Simulation summary

Calculations on Hf1 Si4 Ti3 (No. 11) with WC (remark: doubtful: it includes the strain energy of another functional's geometry) yield an energy relative to the Pm order with 30% unlike pairs of 2.923 meV/atom.